## Zr2Ge3SiN8 in Imm2, neutral Ge vacancy (4-fold site), 28-atom cell, from the pure elements
vdW-DF3-opt2 results
remark: doubtful: it includes the strain energy of another functional's geometry
defect formation energy: 6.52 eV

## YScNb2Ge2 in P4mm, neutral germanium-site vacancy (V_Ge) (next to 4 Nb, 1 Sc and 4 Y), 24-atom cell, from the pure elements
vdW-DF-cx results
remark: doubtful: it includes the strain energy of another functional's geometry
defect formation energy: 3.96 eV

## Al3B2As5 in I-4m2, neutral boron-site vacancy (V_B), 50-atom cell, from the pure elements
TM results
remark: doubtful: it includes the strain energy of another functional's geometry
defect formation energy: 1.16 eV

## SrPd4Si in Pmma, neutral Sr interstitial, 24-atom cell, from the pure elements
r2SCAN results
remark: doubtful
defect formation energy: 1.43 eV

## TiVAl2 in P4/mmm, neutral V vacancy, 36-atom cell, from the pure elements
HSE06 results
remark: doubtful: it includes the strain energy of another functional's geometry
defect formation energy: 2.00 eV

## Ti3GeO8 in P2, neutral O vacancy (site 3 of 4), 24-atom cell, from the pure elements
HSE06 results
defect formation energy: 4.07 eV

## Hf3Zr4CN6 in P1, neutral zirconium-site vacancy (V_Zr) (site 1 of 4), 28-atom cell, from the pure elements
HSE06 results
remark: doubtful: it includes the strain energy of another functional's geometry
defect formation energy: 3.32 eV

## CdS in R3m, neutral sulfur-site vacancy (V_S) (site 3 of 3), 24-atom cell, S-rich
LDA results
remark: doubtful: it includes the strain energy of another functional's geometry
defect formation energy: 3.52 eV

## Ag2In2GeO6 in C2/m, neutral indium-site vacancy (V_In), 33-atom cell, from the pure elements
AM05 results
remark: doubtful: it includes the strain energy of another functional's geometry
defect formation energy: 6.21 eV

## Ba3AlSn2O9 in P-3m1, neutral Ba vacancy (site 1 of 2), 30-atom cell, from the pure elements
HSE06 results
remark: doubtful: it includes the strain energy of another functional's geometry
defect formation energy: 11.15 eV

## Pt2CuZn in R-3m, neutral Zn vacancy, 36-atom cell, from the pure elements
r2SCAN+SOC results
remark: doubtful: it includes the strain energy of another functional's geometry
defect formation energy: 0.93 eV

## HfZrNbS6, neutral Hf vacancy in a sheet, 36-atom cell, from the pure elements
r2SCAN results
defect formation energy: 4.83 eV